Calculated properties

1. Al2SbAs in #115, substitutional lanthanum impurity at the aluminum site, an ordered alloy: HSE06 (remark: this charge state isn't settled) distance from the La atom to its nearest neighbour, As (charge +1) 2.83 Å, displacement of the La atom from the lattice site (charge +1) 1.10 Å, distance from the La atom to its nearest neighbour, As (charge 0) 2.84 Å, displacement of the La atom from the lattice site (charge 0) 0.91 Å